DFT results

PdCaSeO₆ (112̄0) surface in P312, 10.0 Å thick / HISS / ionization energy: 8.20 eV
yttrium zinc nitride Y₃ZnN in Cmcm, (100) slab, 7.0 Å thick / BEEF-vdW (remark: doubtful: it includes the strain energy of another functional's geometry) / specific surface energy: 1.16 J m⁻²
SnSTe in R3m, neutral V_S (site 1 of 2), 24-site supercell / LDA / density of electronic states g(E) within roughly 0.4 eV on either side of the Fermi level: 0.377 states/eV per atom
ZnSr₂NAs (010) surface in P2₁/m, 8.0 Å thick / N12-SX / calculated smallest direct gap: 1.552 eV
Cd₂STe (010) surface in Pmc2₁, 22.5 Å thick / HISS+SOC / calculated smallest direct gap: 1.691 eV
1T-NbTe₂, ultrathin sheet, 1-layer / MVS / density of electronic states g(E) within roughly 0.2 eV on either side of the Fermi level: 0.735 states/eV per atom
Ti-Ru-Al compound Ti₅Ru₆Al in Immm / PET-OMat-S (machine-learned potential) / polycrystalline shear modulus in the Voigt-Reuss-Hill approximation: 102.3 GPa / VRH Young's modulus: 262.8 GPa / Poisson's ratio (Voigt–Reuss–Hill average): 0.284 / polycrystalline longitudinal sound velocity: 6.369 km s⁻¹ / transverse elastic wave velocity in the polycrystal: 3.498 km s⁻¹ / Debye temperature ΘD from the average sound velocity: 476.7 K
Mg-Pd-In compound MgPd₃In₃ in R3̄m, Ga_In, 1/12 substitution / PBEsol / ΔE_sub: -0.02 eV
ThCsS₂F (100) surface in P2₁/m, 7.9 Å thick / r2SCAN / ionization energy: 5.36 eV
CaAg2Cu9 in C2/m / AM05 / density of electronic states g(E) within roughly 0.4 eV on either side of the Fermi level: 0.321 states/eV per atom
Sn₂Ge₆Se₃Te₅ in Pm, Ga_Ge (site 3 of 6), 8.33% Ga doping / r2SCAN / cell length a: 4.441 Å / unit-cell edge length b: 4.152 Å / length of lattice vector c: 24.25 Å / mean dopant-site bond length (CN = 6): 3.034 Å / volumetric strain based on volume per atom: -0.896 %
In3Ga3S2Te4 in Cm / PET-MAD-S 1.6+D3(BJ) (machine-learned potential) / ΔHf: -0.50 eV per atom
Y-Zn-Al compound Y₃Zn₄Al₇ in C2/m, Hg_Zn (9-fold site), 1/12 substitution / PBEsol / density of electronic states g(E) within roughly 0.4 eV on either side of the Fermi level: 0.366 states/eV per atom
Ca4Ru4B3C in I4mm / PBEsol / density of electronic states g(E) within roughly 0.4 eV on either side of the Fermi level: 0.583 states/eV per atom / polycrystalline shear modulus in the Voigt-Reuss-Hill approximation: 29.85 GPa / VRH Young's modulus: 73.10 GPa / highest zone-center phonon frequency of the computed cell: 706.5 cm-1 / formation energy referenced to the P4/nmm phases of CaRuB and CaRuC: -4.293 meV atom⁻¹
Ru4Pd4Sb3As in P-43m / r2SCAN / ΔHf: -0.11 eV per atom
GaBAs2 in P3m1 / mTASK / calculated smallest direct gap: 0.810 eV
V-Ni-Ga compound VNiGa₂ in P4/mmm, (110) slab, 3.8 Å thick / r2SCAN / density of electronic states g(E) within roughly 0.2 eV on either side of the Fermi level: 0.698 states/eV per atom
Sc-Zn-Sn compound Sc₆Zn₅Sn, (010)-oriented slab, t_film ≈ 7 Å, surface ∥ parent {110}_cubic, outermost Sc → Lu / HSE06 / density of electronic states g(E) within roughly 0.2 eV on either side of the Fermi level: 0.523 states/eV per atom
lanthanum tungsten oxide La₂W₂O₉ in P1̄, Gd_La (site 1 of 2), 1/4 substitution / SCAN+rVV10 (remark: doubtful: it includes the strain energy of another functional's geometry) / ΔE_sub: 1.02 eV
lead zirconium titanium oxide Pb₄Zr₃TiO₁₂ in Cm / MACE-MPA-0 (machine-learned potential) / bulk elastic modulus: 110 GPa
HfCoSi3 in Cmmm / HSE06 / calculated energy gap: 0.00 eV
V-Al compound V₂Al₃ in P4₁32, (001) slab, 10.0 Å thick / PBEsol / specific surface energy: 1.83 J m⁻²
Ni-Fe compound Ni₃Fe in P4/nmm, (100) slab, 7.3 Å thick / HSE06 (remark: doubtful: it includes the strain energy of another functional's geometry) / specific surface energy: 1.66 J m⁻²
Na₂HOBr in P2₁/m / r2SCAN (remark: doubtful) / reciprocal of the direction-averaged inverse hole effective mass: 0.984 m_0
Mg₄Te₃S in Cm / GW (G0W0 from r²SCAN) / calculated energy gap: 3.35 eV
Mo-Cr compound MoCr, (110)-oriented slab, ≈10-Å-thick layer / v2-sregTM / density of electronic states g(E) within roughly 0.2 eV on either side of the Fermi level: 0.901 states/eV per atom
Ge8S3SeTe4 in P1, Ga substituting for Ge (site 2 of 8), 1 in 16 / PBEsol / calculated highest occupied to lowest unoccupied eigenvalue gap: 0.000 eV
Al₂In₄NP₅ in Pm, Cd_Al (site 2 of 2), 1/4 substitution / optB88-vdW / calculated highest occupied to lowest unoccupied eigenvalue gap: 0.000 eV
Na3NbSe4 in I-43m, (001) surface, 14.7 Å film / AM05 / ionization energy: 5.63 eV
LaRhZn11 in P-1, neutral Zn vacancy (next to 2 La, 1 Rh and 9 Zn), 26-atom cell / r2SCAN / mean radial shift ⟨Δr⟩ of the defect's first neighbours (negative if inward): -0.034 Å / maximum displacement of a host atom from its unrelaxed position: 0.232 Å
Co-Al compound Co₂Al₅ in P6₃/mmc / MACE-MPA-0 (machine-learned potential) / ΔHf: -0.45 eV per atom [experiment: formation enthalpy -70 kcal/mol (298 K)]
Pd-Cu-Sn compound PdCuSn₂ in P3̄m1 / HISS / density of electronic states g(E) within roughly 0.4 eV on either side of the Fermi level: 0.265 states/eV per atom